{"formula": "Ne–Os pair (neutral atoms, isolated)", "case": "lowest-energy state found, with respect to the isolated atoms", "xc": "scalar-relativistic r²SCAN", "remark": "not checked against measurements", "interaction potential at an internuclear distance of 0.6 Å [eV]": 605.3, "interaction potential at an internuclear distance of 0.7 Å [eV]": 343.2, "interaction potential at an internuclear distance of 0.8 Å [eV]": 205.5}
{"formula": "amorphous InGaZnO_x (In/Ga/Zn molar ratio 5/1/3)", "case": "O atom (bonded to 3 In and 1 Zn; 3.56 Å from the defect) at an O vacancy holding one H (charge +1; as H on metal; the missing O was bonded to 2 In and 1 Zn; nearest metals In at 2.1 Å, In at 2.1 Å, Zn at 2.2 Å, In at 3.2 Å and Zn at 3.2 Å)", "xc": "HSE06 on r²SCAN geometries", "remark": "such values missed their lab check; a learned potential made the glass", "NQCC C_Q for ¹⁷O [MHz]": -1.31}
{"formula": "gaseous VCl4", "case": "name: vanadium tetrachloride", "xc": "ωB97M-V//ωB97X-D3(BJ)", "remark": "not checked against measurements; unsure, as CCSD(T) disagrees", "vertical ionization potential [eV]": 9.72, "AIE [eV]": 9.51, "electron affinity E(optimized neutral) − E(optimized anion) [eV]": 4.28, "vertical detachment energy of the anion [eV]": 4.71}
{"formula": "a-SiO2 with a Si-CH3 coverage of 4.1 nm⁻²", "case": "reaction Mo(CO)6 → Mo(CO)5* + CO, 1.45 nm² periodic slab, gas held at 10 Pa", "xc": "transition-state theory on r²SCAN+rVV10", "remark": "this method missed its lab check on sticking probabilities; may include the release of crowding strain; one patch of a glass that a learned potential made; the slab may have a lower form", "log10(net TOF / s⁻¹) at 150 °C, without competing reactions": -9.6, "log10(net TOF / s⁻¹) at 250 °C, without competing reactions": -7.6, "log10(net TOF / s⁻¹) at 350 °C, without competing reactions": -6.3, "log10(net TOF / s⁻¹) at 450 °C, without competing reactions": -5.2}